We ran r²SCAN on SnPb5O8 [#10] and found that its atomic volume is 16.5 Å³/atom.
We ran HISS on cubic In2O3 and found that its computed largest eigenvalue gap in the neighborhood of the Fermi level is 3.543 eV and its computed energy separation between the highest filled and lowest empty states is 3.543 eV. In the lab, it shows a band gap of 2.72 eV (single crystal, indirect, optical absorption).